DFT results

Hf2Nb2Mn6GaAl in P3m1 / r2SCAN meta-GGA / calculated bandgap energy 0.00 eV
RbB4CN3 in P-6m2 / r2SCAN+rVV10 / calculated bandgap energy 0.92 eV
holmium gallium aluminum silicide Ho4Ga2AlSi2 in Cm / r2SCAN meta-GGA (remark: 4f levels left out) / calculated bandgap energy 0.00 eV
Ti2O3(SO4) in P2/c / r2SCAN+rVV10 / calculated bandgap energy 2.59 eV
MgIn2Ga in I4/mcm / r2SCAN meta-GGA / calculated bandgap energy 0.00 eV
Mg3O2S in Pmm2 / r2SCAN+rVV10 / calculated bandgap energy 2.91 eV
YTiNbMo2O12 in Cm / HSE06 hybrid DFT / calculated bandgap energy 3.86 eV
CaCrSb in Pnma / r2SCAN+rVV10 / calculated bandgap energy 0.23 eV
cesium potassium barium antimonide Cs3K7BaSb4 in R3m / HSE06 hybrid DFT / calculated bandgap energy 1.41 eV
LaV3SiBi in P-6m2 / r2SCAN meta-GGA / calculated bandgap energy 0.00 eV
K2RuNbO6 in Fm-3m / HSE06 hybrid DFT / calculated bandgap energy 0.85 eV
Rb4NaGeO3(NH)(NH2) in P-1 / HSE06 hybrid DFT / calculated bandgap energy 3.11 eV